Computed values

gas-phase reaction Mo(NH2)4 → Mo(NH2)3 + NH2 by a collision-limit estimate on ωB97M-V//PBE0-D3(BJ) (remark: not checked against measurements) -> log10 of an upper bound on the high-pressure rate constant in s⁻¹ (200 °C) -13.1, log10 of an upper bound on the high-pressure rate constant in s⁻¹ (300 °C) -7.3, log10 of an upper bound on the high-pressure rate constant in s⁻¹ (400 °C) -3.3
gaseous GeMeF, name: fluoro(methyl)germanium by binary-encounter-Bethe (BEB) theory on Hartree-Fock orbitals with an ωB97M-V threshold (remark: not checked against measurements) -> total electron-impact ionization cross section at 70 eV 7.04 Å², total electron-impact ionization cross section at 100 eV 6.90 Å², total electron-impact ionization cross section at 200 eV 5.55 Å², total electron-impact ionization cross section at 500 eV 3.31 Å², total electron-impact ionization cross section at 1000 eV 2.02 Å²
two-atom system of uncharged O and La in free space, lowest-lying state found, classical elastic scattering, repulsive part of the interaction, vs. relative kinetic energy by scalar-relativistic PBE0 (remark: not checked against measurements) -> momentum-transfer cross section (at 100 eV) 2.98 Å², momentum-transfer cross section (at 300 eV) 1.90 Å², momentum-transfer cross section (at 1000 eV) 0.931 Å²
LaPdSn$_{2}$ intermetallic (No. 63), r2SCAN-optimized geometry with lattice parameters a < c < b by r²SCAN + SOC + Boltzmann transport with a constant relaxation time (remark: the same calculation in r2SCAN missed its lab check on Hall coefficients for a constant mean free path; a component's sign depends on the scattering that is assumed; so anisotropic that a polycrystal's value can lie far from the mean) -> ordinary weak-field Hall coefficient at 295 K (negative if electron-like) (field along a) 7.09 ×10⁻¹⁰ m³/C, ordinary weak-field Hall coefficient at 295 K (negative if electron-like) (field along b) 0.572 ×10⁻¹⁰ m³/C, ordinary weak-field Hall coefficient at 295 K (negative if electron-like) (field along c) 1.27 ×10⁻¹⁰ m³/C, ordinary weak-field Hall coefficient at 295 K (negative if electron-like) (averaged over directions) 2.98 ×10⁻¹⁰ m³/C
vacancy-compensated Ni-doped Pca2₁ ZrO$_{2}$, Ni on 3.12% of cation sites and vacancies on 1.56% of O sites, zero external stress, one Zr$_{31}$NiO$_{63}$ SQS supercell, one domain, index 1 for the long axis and 3 for the polar axis, pointing along P relative to fluorite by DFT (LDA) (remark: not checked against measurements) -> elastic constant C44 80 GPa, elastic constant C55 85 GPa, elastic constant C66 117 GPa
OH-terminated amorphous SiO$_{2}$ (4.1 OH nm⁻²), reaction O-[C4H12NSi]* + MoO2Cl2 → O-MoOCl2(O[C4H12NSi])* at a full inhibitor layer of bis(dimethylamino)dimethylsilane (bound by SiMe2(NMe2)2 + H* → SiC4H12N* + C2H7N; 2.1 per nm²), 1.45 nm² slab cell, gas phase at 10 Pa by transition-state theory on r²SCAN+rVV10 (remark: not checked against measurements; one patch of a glass that a learned potential made; the slab has a lower form; with estimated vibrations) -> log10 of the prefactor of the reaction from the adsorbed state in s⁻¹ (400 °C) 13.2, log10 of the rate constant of the reaction from the adsorbed state in s⁻¹ (400 °C) -2.1
the fifth intermediate in the aqueous cleavage of the Si-N bond of Si(NH2)2F-NHSiH3 (a cluster model of silicon nitride) by H3PO4, 1 further explicit water, etchant at 1 mol/L, associative path; at this point: adduct by B3LYP-D4/C-PCM -> Si-N distance (bond to the leaving group) 1.961 Å
polar o-phase (Pca21) HfO$_{2}$ (011) film with 6 layers of metal ions and vacuum on both sides, polarization along the c axis, (1×2) surface cell, 1 O²⁻ added to the positive side and 1 removed from the negative side per 74 Å² by r²SCAN+rVV10 (remark: not checked against measurements) -> mean cation Bader charge in cation layer 1 (counted from the polarization's positive face) 2.58 e, mean cation Bader charge in cation layer 2 (counted from the polarization's positive face) 2.65 e, mean cation Bader charge in cation layer 3 (counted from the polarization's positive face) 2.66 e, mean cation Bader charge in cation layer 4 (counted from the polarization's positive face) 2.66 e, mean cation Bader charge in cation layer 5 (counted from the polarization's positive face) 2.65 e, mean cation Bader charge in cation layer 6 (counted from the polarization's positive face) 2.59 e